| compound | case | functional | remark | C_Q(¹⁷O) [MHz] |
|---|---|---|---|---|
| amorphous InGaZnO4 of low density (4.75 g/cm³) | O atom (bonded to 3 Zn at 1.84 to 1.96 Å), defect-free, quenched sample 6 | r2SCAN with semicore states | such values missed their lab check; a learned potential made the glass | 4.64 |